DFT results

Calculations on La4Ge3 in I-43d with r2SCAN+rVV10 yield a modulus of elasticity in shear of 32 GPa and a tensile modulus of 80 GPa.